DFT results

compound  space group  system  functional  average distance between the defect Mg atom and 4 neighboring O atoms [Å]  length of the defect's O-O bond [Å]  net integrated spin magnetization [Bohr magnetons]
monoclinic HfO2  P21/c  Mg on Hf's site, charge 0, C1 symmetry  DFT-r2SCAN  2.063  1.493  0